First-principles data

With mBEEF, we obtain for LaYCuZn in F4̄3m, cubic (keeping the LaYAgZn lattice) a density of states within about 0.2 eV of the Fermi level of 0.757 states/eV per atom and a mean Fermi velocity of 4.083 10⁵ m/s.